Relaxed structures from a DFT study of IrO(MeCp) adsorbed on Ir(100)

They can include metastable forms and reference structures, such as a clean host or a free molecule. Learned potentials proposed many of the starting structures, and made any amorphous part.

A slab (C6H7Ir81O), relaxed in rev-vdW-DF2 with the first 48 atoms held:
95
Lattice="10.9144 0 0 0 10.9144 0 0 0 27.5" pbc="T T F"
Ir 0 0 6
Ir 2.729 0 6
Ir 5.457 0 6
Ir 8.186 0 6
Ir 0 2.729 6
Ir 2.729 2.729 6
Ir 5.457 2.729 6
Ir 8.186 2.729 6
Ir 0 5.457 6
Ir 2.729 5.457 6
Ir 5.457 5.457 6
Ir 8.186 5.457 6
Ir 0 8.186 6
Ir 2.729 8.186 6
Ir 5.457 8.186 6
Ir 8.186 8.186 6
Ir 1.364 1.364 7.929
Ir 4.093 1.364 7.929
Ir 6.822 1.364 7.929
Ir 9.55 1.364 7.929
Ir 1.364 4.093 7.929
Ir 4.093 4.093 7.929
Ir 6.822 4.093 7.929
Ir 9.55 4.093 7.929
Ir 1.364 6.822 7.929
Ir 4.093 6.822 7.929
Ir 6.822 6.822 7.929
Ir 9.55 6.822 7.929
Ir 1.364 9.55 7.929
Ir 4.093 9.55 7.929
Ir 6.822 9.55 7.929
Ir 9.55 9.55 7.929
Ir 0 0 9.859
Ir 2.729 0 9.859
Ir 5.457 0 9.859
Ir 8.186 0 9.859
Ir 0 2.729 9.859
Ir 2.729 2.729 9.859
Ir 5.457 2.729 9.859
Ir 8.186 2.729 9.859
Ir 0 5.457 9.859
Ir 2.729 5.457 9.859
Ir 5.457 5.457 9.859
Ir 8.186 5.457 9.859
Ir 0 8.186 9.859
Ir 2.729 8.186 9.859
Ir 5.457 8.186 9.859
Ir 8.186 8.186 9.859
Ir 1.375 1.357 11.833
Ir 4.093 1.37 11.843
Ir 6.812 1.358 11.831
Ir 9.55 1.366 11.819
Ir 1.353 4.098 11.8
Ir 4.093 4.099 11.807
Ir 6.833 4.098 11.8
Ir 9.55 4.094 11.813
Ir 1.362 6.833 11.809
Ir 4.092 6.828 11.805
Ir 6.825 6.832 11.806
Ir 9.551 6.825 11.812
Ir 1.376 9.558 11.835
Ir 4.092 9.554 11.82
Ir 6.809 9.558 11.834
Ir 9.55 9.555 11.816
Ir 8.193 0.003 13.637
Ir 10.905 0.003 13.638
Ir 8.192 2.739 13.639
Ir 10.908 2.739 13.639
Ir 2.712 2.785 13.628
Ir 5.474 2.784 13.627
Ir -0.001 5.462 13.635
Ir 2.723 5.464 13.623
Ir 5.464 5.463 13.62
Ir 8.187 5.462 13.635
Ir 8.195 8.179 13.64
Ir 10.905 8.179 13.641
Ir 2.719 8.147 13.664
Ir 5.468 8.144 13.659
Ir 2.653 0.025 13.785
Ir 5.53 0.028 13.785
O 4.087 0.468 15.138
Ir 4.122 9.427 15.594
H 5.223 6.824 16.443
H 7.397 8.584 16.632
H 2.55 7.183 16.655
C 4.732 7.707 16.846
C 3.312 7.896 16.961
C 5.404 8.879 17.365
C 6.877 9.075 17.47
C 3.084 9.191 17.547
H 7.141 10.141 17.458
H 2.115 9.638 17.751
C 4.37 9.785 17.784
H 4.542 10.792 18.16
H 7.251 8.633 18.409

A slab (C6H7Ir81O), relaxed in rev-vdW-DF2 with the first 48 atoms held:
95
Lattice="10.9144 0 0 0 10.9144 0 0 0 27.5" pbc="T T F"
Ir 0 0 6
Ir 2.729 0 6
Ir 5.457 0 6
Ir 8.186 0 6
Ir 0 2.729 6
Ir 2.729 2.729 6
Ir 5.457 2.729 6
Ir 8.186 2.729 6
Ir 0 5.457 6
Ir 2.729 5.457 6
Ir 5.457 5.457 6
Ir 8.186 5.457 6
Ir 0 8.186 6
Ir 2.729 8.186 6
Ir 5.457 8.186 6
Ir 8.186 8.186 6
Ir 1.364 1.364 7.929
Ir 4.093 1.364 7.929
Ir 6.822 1.364 7.929
Ir 9.55 1.364 7.929
Ir 1.364 4.093 7.929
Ir 4.093 4.093 7.929
Ir 6.822 4.093 7.929
Ir 9.55 4.093 7.929
Ir 1.364 6.822 7.929
Ir 4.093 6.822 7.929
Ir 6.822 6.822 7.929
Ir 9.55 6.822 7.929
Ir 1.364 9.55 7.929
Ir 4.093 9.55 7.929
Ir 6.822 9.55 7.929
Ir 9.55 9.55 7.929
Ir 0 0 9.859
Ir 2.729 0 9.859
Ir 5.457 0 9.859
Ir 8.186 0 9.859
Ir 0 2.729 9.859
Ir 2.729 2.729 9.859
Ir 5.457 2.729 9.859
Ir 8.186 2.729 9.859
Ir 0 5.457 9.859
Ir 2.729 5.457 9.859
Ir 5.457 5.457 9.859
Ir 8.186 5.457 9.859
Ir 0 8.186 9.859
Ir 2.729 8.186 9.859
Ir 5.457 8.186 9.859
Ir 8.186 8.186 9.859
Ir 1.365 1.371 11.807
Ir 4.104 1.369 11.8
Ir 6.821 1.365 11.813
Ir 9.538 1.369 11.8
Ir 1.366 4.099 11.804
Ir 4.096 4.104 11.808
Ir 6.821 4.096 11.811
Ir 9.547 4.103 11.806
Ir 1.365 6.826 11.82
Ir 4.081 6.83 11.835
Ir 6.822 6.826 11.816
Ir 9.563 6.829 11.834
Ir 4.082 9.542 11.834
Ir 9.559 9.544 11.832
Ir 1.364 9.555 11.843
Ir 6.821 9.552 11.819
Ir 5.463 0.01 13.639
Ir 8.18 0.01 13.639
Ir 2.745 0.057 13.628
Ir 10.897 0.056 13.627
Ir 2.734 2.735 13.623
Ir 5.458 2.733 13.635
Ir 8.185 2.733 13.635
Ir 10.908 2.735 13.62
Ir 8.177 5.45 13.639
Ir 5.467 5.45 13.64
Ir 5.467 8.189 13.638
Ir 8.179 8.189 13.637
Ir 2.739 5.418 13.663
Ir 10.905 5.415 13.658
Ir 2.803 8.211 13.785
Ir 10.842 8.213 13.785
O 1.369 8.651 15.139
Ir 1.338 6.696 15.595
H 0.39 4.024 16.422
H 9.015 5.632 16.572
H 3.029 4.558 16.69
C 0.814 4.937 16.837
C 2.215 5.218 16.98
C 0.056 6.061 17.341
C 9.486 6.155 17.42
H 9.149 7.2 17.406
C 2.346 6.524 17.569
C 1.018 7.033 17.779
H 3.279 7.034 17.791
H 0.773 8.026 18.153
H 9.128 5.685 18.351

A slab (C6H7Ir81O), relaxed in rev-vdW-DF2 with the first 48 atoms held:
95
Lattice="10.9144 0 0 0 10.9144 0 0 0 27.5" pbc="T T F"
Ir 0 0 6
Ir 2.729 0 6
Ir 5.457 0 6
Ir 8.186 0 6
Ir 0 2.729 6
Ir 2.729 2.729 6
Ir 5.457 2.729 6
Ir 8.186 2.729 6
Ir 0 5.457 6
Ir 2.729 5.457 6
Ir 5.457 5.457 6
Ir 8.186 5.457 6
Ir 0 8.186 6
Ir 2.729 8.186 6
Ir 5.457 8.186 6
Ir 8.186 8.186 6
Ir 1.364 1.364 7.929
Ir 4.093 1.364 7.929
Ir 6.822 1.364 7.929
Ir 9.55 1.364 7.929
Ir 1.364 4.093 7.929
Ir 4.093 4.093 7.929
Ir 6.822 4.093 7.929
Ir 9.55 4.093 7.929
Ir 1.364 6.822 7.929
Ir 4.093 6.822 7.929
Ir 6.822 6.822 7.929
Ir 9.55 6.822 7.929
Ir 1.364 9.55 7.929
Ir 4.093 9.55 7.929
Ir 6.822 9.55 7.929
Ir 9.55 9.55 7.929
Ir 0 0 9.859
Ir 2.729 0 9.859
Ir 5.457 0 9.859
Ir 8.186 0 9.859
Ir 0 2.729 9.859
Ir 2.729 2.729 9.859
Ir 5.457 2.729 9.859
Ir 8.186 2.729 9.859
Ir 0 5.457 9.859
Ir 2.729 5.457 9.859
Ir 5.457 5.457 9.859
Ir 8.186 5.457 9.859
Ir 0 8.186 9.859
Ir 2.729 8.186 9.859
Ir 5.457 8.186 9.859
Ir 8.186 8.186 9.859
Ir 1.366 1.371 11.805
Ir 4.096 1.375 11.808
Ir 6.821 1.368 11.812
Ir 9.547 1.374 11.806
Ir 1.365 4.097 11.82
Ir 4.081 4.101 11.835
Ir 6.822 4.097 11.816
Ir 9.563 4.101 11.835
Ir 1.364 6.827 11.843
Ir 4.082 6.814 11.833
Ir 6.821 6.823 11.82
Ir 9.559 6.815 11.832
Ir 1.365 9.556 11.807
Ir 4.105 9.555 11.8
Ir 6.821 9.551 11.813
Ir 9.538 9.555 11.8
Ir 2.734 0.007 13.623
Ir 5.458 0.004 13.635
Ir 8.185 0.005 13.635
Ir 10.908 0.006 13.62
Ir 5.467 2.722 13.64
Ir 8.177 2.721 13.64
Ir 5.467 5.46 13.638
Ir 8.179 5.46 13.637
Ir 2.745 8.242 13.628
Ir 5.463 8.196 13.639
Ir 8.18 8.196 13.639
Ir 10.897 8.241 13.627
Ir 2.739 2.689 13.664
Ir 10.905 2.686 13.659
Ir 2.803 5.483 13.785
Ir 10.842 5.485 13.785
O 1.37 5.924 15.139
Ir 1.34 3.969 15.594
H 0.326 1.325 16.433
H 9.001 3.001 16.606
H 2.983 1.783 16.67
C 0.781 2.226 16.841
C 2.191 2.467 16.969
C 0.062 3.371 17.354
C 9.495 3.51 17.448
H 9.19 4.565 17.437
C 2.366 3.769 17.556
C 1.056 4.315 17.782
H 3.316 4.252 17.769
H 0.844 5.315 18.157
H 9.133 3.051 18.383

A slab (C6H7Ir81O), relaxed in rev-vdW-DF2 with the first 48 atoms held:
95
Lattice="10.9144 0 0 0 10.9144 0 0 0 27.5" pbc="T T F"
Ir 0 0 6
Ir 2.729 0 6
Ir 5.457 0 6
Ir 8.186 0 6
Ir 0 2.729 6
Ir 2.729 2.729 6
Ir 5.457 2.729 6
Ir 8.186 2.729 6
Ir 0 5.457 6
Ir 2.729 5.457 6
Ir 5.457 5.457 6
Ir 8.186 5.457 6
Ir 0 8.186 6
Ir 2.729 8.186 6
Ir 5.457 8.186 6
Ir 8.186 8.186 6
Ir 1.364 1.364 7.929
Ir 4.093 1.364 7.929
Ir 6.822 1.364 7.929
Ir 9.55 1.364 7.929
Ir 1.364 4.093 7.929
Ir 4.093 4.093 7.929
Ir 6.822 4.093 7.929
Ir 9.55 4.093 7.929
Ir 1.364 6.822 7.929
Ir 4.093 6.822 7.929
Ir 6.822 6.822 7.929
Ir 9.55 6.822 7.929
Ir 1.364 9.55 7.929
Ir 4.093 9.55 7.929
Ir 6.822 9.55 7.929
Ir 9.55 9.55 7.929
Ir 0 0 9.859
Ir 2.729 0 9.859
Ir 5.457 0 9.859
Ir 8.186 0 9.859
Ir 0 2.729 9.859
Ir 2.729 2.729 9.859
Ir 5.457 2.729 9.859
Ir 8.186 2.729 9.859
Ir 0 5.457 9.859
Ir 2.729 5.457 9.859
Ir 5.457 5.457 9.859
Ir 8.186 5.457 9.859
Ir 0 8.186 9.859
Ir 2.729 8.186 9.859
Ir 5.457 8.186 9.859
Ir 8.186 8.186 9.859
Ir 1.369 1.367 11.813
Ir 4.089 1.368 11.812
Ir 6.815 1.365 11.809
Ir 9.552 1.36 11.81
Ir 1.366 4.092 11.817
Ir 4.09 4.089 11.814
Ir 6.816 4.095 11.811
Ir 9.551 4.098 11.817
Ir 1.36 6.82 11.816
Ir 4.096 6.819 11.812
Ir 6.832 6.826 11.848
Ir 9.539 6.832 11.829
Ir 6.83 9.541 11.841
Ir 9.545 9.539 11.849
Ir 1.362 9.554 11.812
Ir 4.092 9.557 11.81
Ir 0.009 0.005 13.64
Ir 2.728 0.003 13.64
Ir 5.446 0.012 13.639
Ir 8.184 0.046 13.636
Ir 0.003 2.719 13.631
Ir 2.727 2.73 13.641
Ir 5.455 2.729 13.639
Ir 8.184 2.733 13.631
Ir 5.453 5.447 13.64
Ir 2.736 5.455 13.634
Ir 2.724 8.187 13.632
Ir 5.411 8.188 13.636
Ir 0.006 5.449 13.654
Ir 8.187 5.423 13.694
Ir 0.038 8.187 13.695
Ir 8.152 8.217 13.736
Ir 9.644 6.751 15.596
O 8.21 8.151 15.611
H 0.649 4.536 16.308
H 9.063 3.246 16.353
C 0.026 5.316 16.744
H 1.401 7.104 16.746
C 0.438 6.671 17.009
C 8.826 3.856 17.24
C 9.594 5.131 17.234
H 7.743 4.038 17.256
C 10.257 7.344 17.635
C 9.172 6.395 17.752
H 10.23 8.39 17.928
H 9.096 3.267 18.132
H 8.178 6.612 18.138

A slab (C6H7Ir81O), relaxed in rev-vdW-DF2 with the first 48 atoms held:
95
Lattice="10.9144 0 0 0 10.9144 0 0 0 27.5" pbc="T T F"
Ir 0 0 6
Ir 2.729 0 6
Ir 5.457 0 6
Ir 8.186 0 6
Ir 0 2.729 6
Ir 2.729 2.729 6
Ir 5.457 2.729 6
Ir 8.186 2.729 6
Ir 0 5.457 6
Ir 2.729 5.457 6
Ir 5.457 5.457 6
Ir 8.186 5.457 6
Ir 0 8.186 6
Ir 2.729 8.186 6
Ir 5.457 8.186 6
Ir 8.186 8.186 6
Ir 1.364 1.364 7.929
Ir 4.093 1.364 7.929
Ir 6.822 1.364 7.929
Ir 9.55 1.364 7.929
Ir 1.364 4.093 7.929
Ir 4.093 4.093 7.929
Ir 6.822 4.093 7.929
Ir 9.55 4.093 7.929
Ir 1.364 6.822 7.929
Ir 4.093 6.822 7.929
Ir 6.822 6.822 7.929
Ir 9.55 6.822 7.929
Ir 1.364 9.55 7.929
Ir 4.093 9.55 7.929
Ir 6.822 9.55 7.929
Ir 9.55 9.55 7.929
Ir 0 0 9.859
Ir 2.729 0 9.859
Ir 5.457 0 9.859
Ir 8.186 0 9.859
Ir 0 2.729 9.859
Ir 2.729 2.729 9.859
Ir 5.457 2.729 9.859
Ir 8.186 2.729 9.859
Ir 0 5.457 9.859
Ir 2.729 5.457 9.859
Ir 5.457 5.457 9.859
Ir 8.186 5.457 9.859
Ir 0 8.186 9.859
Ir 2.729 8.186 9.859
Ir 5.457 8.186 9.859
Ir 8.186 8.186 9.859
Ir 1.353 1.369 11.8
Ir 4.093 1.371 11.807
Ir 6.833 1.369 11.8
Ir 9.55 1.366 11.812
Ir 1.361 4.103 11.806
Ir 4.093 4.1 11.805
Ir 6.825 4.103 11.806
Ir 9.55 4.096 11.811
Ir 1.377 6.83 11.836
Ir 4.093 6.825 11.821
Ir 6.809 6.83 11.835
Ir 9.55 6.826 11.817
Ir 1.374 9.543 11.832
Ir 6.812 9.544 11.831
Ir 4.093 9.555 11.843
Ir 9.55 9.552 11.819
Ir 8.192 0.011 13.639
Ir 10.908 0.011 13.639
Ir 2.711 0.057 13.627
Ir 5.475 0.057 13.627
Ir -0.001 2.733 13.635
Ir 2.723 2.735 13.622
Ir 5.463 2.735 13.621
Ir 8.187 2.733 13.635
Ir 8.195 5.45 13.64
Ir 10.905 5.45 13.64
Ir 8.194 8.189 13.637
Ir 10.906 8.189 13.637
Ir 2.718 5.415 13.663
Ir 5.468 5.415 13.663
Ir 2.654 8.213 13.785
Ir 5.532 8.213 13.784
O 4.094 8.662 15.136
Ir 4.095 6.7 15.583
H 5.37 4.237 16.558
H 2.662 4.35 16.611
C 3.338 5.135 16.94
C 4.774 5.076 16.911
C 5.28 6.318 17.435
C 2.959 6.415 17.481
H 6.329 6.592 17.521
H 1.941 6.775 17.611
C 4.16 7.146 17.792
H 5.149 9.04 17.997
H 3.372 9.134 17.985
C 4.229 8.538 18.325
H 4.22 8.52 19.426

A slab (C6H7Ir81O), relaxed in rev-vdW-DF2 with the first 48 atoms held:
95
Lattice="10.9144 0 0 0 10.9144 0 0 0 27.5" pbc="T T F"
Ir 0 0 6
Ir 2.729 0 6
Ir 5.457 0 6
Ir 8.186 0 6
Ir 0 2.729 6
Ir 2.729 2.729 6
Ir 5.457 2.729 6
Ir 8.186 2.729 6
Ir 0 5.457 6
Ir 2.729 5.457 6
Ir 5.457 5.457 6
Ir 8.186 5.457 6
Ir 0 8.186 6
Ir 2.729 8.186 6
Ir 5.457 8.186 6
Ir 8.186 8.186 6
Ir 1.364 1.364 7.929
Ir 4.093 1.364 7.929
Ir 6.822 1.364 7.929
Ir 9.55 1.364 7.929
Ir 1.364 4.093 7.929
Ir 4.093 4.093 7.929
Ir 6.822 4.093 7.929
Ir 9.55 4.093 7.929
Ir 1.364 6.822 7.929
Ir 4.093 6.822 7.929
Ir 6.822 6.822 7.929
Ir 9.55 6.822 7.929
Ir 1.364 9.55 7.929
Ir 4.093 9.55 7.929
Ir 6.822 9.55 7.929
Ir 9.55 9.55 7.929
Ir 0 0 9.859
Ir 2.729 0 9.859
Ir 5.457 0 9.859
Ir 8.186 0 9.859
Ir 0 2.729 9.859
Ir 2.729 2.729 9.859
Ir 5.457 2.729 9.859
Ir 8.186 2.729 9.859
Ir 0 5.457 9.859
Ir 2.729 5.457 9.859
Ir 5.457 5.457 9.859
Ir 8.186 5.457 9.859
Ir 0 8.186 9.859
Ir 2.729 8.186 9.859
Ir 5.457 8.186 9.859
Ir 8.186 8.186 9.859
Ir 1.365 1.37 11.819
Ir 4.093 1.374 11.813
Ir 6.824 1.372 11.816
Ir 9.55 1.371 11.802
Ir 1.36 4.1 11.804
Ir 4.093 4.105 11.804
Ir 6.825 4.1 11.805
Ir 9.55 4.095 11.802
Ir 1.368 6.836 11.826
Ir 6.817 6.837 11.826
Ir 9.55 6.826 11.816
Ir 1.367 9.545 11.831
Ir 4.092 9.53 11.835
Ir 6.817 9.545 11.831
Ir 9.549 9.551 11.806
Ir 4.093 6.842 11.851
Ir 5.449 0.019 13.645
Ir 8.206 0.01 13.633
Ir 10.895 0.01 13.633
Ir 8.19 2.729 13.632
Ir 10.91 2.729 13.631
Ir 2.725 2.752 13.623
Ir 5.462 2.75 13.623
Ir 8.193 5.456 13.626
Ir 10.907 5.455 13.626
Ir 8.199 8.192 13.641
Ir 10.9 8.192 13.639
Ir 2.74 0.018 13.651
Ir 2.673 5.432 13.682
Ir 5.512 5.433 13.682
Ir 2.695 8.215 13.832
Ir 5.488 8.217 13.837
Ir 4.09 6.496 15.463
C 4.834 10.615 15.645
C 3.32 10.64 15.681
C 2.889 9.203 15.794
C 5.27 9.196 15.809
H 5.345 0.466 16.246
C 4.074 8.435 16.282
H 1.928 9.032 16.294
H 6.226 9.025 16.315
H 3.029 1.75 16.41
H 1.585 0.714 16.546
C 2.681 0.726 16.623
O 4.09 5.698 17.006
H 4.066 8.171 17.357
H 2.961 0.481 17.665
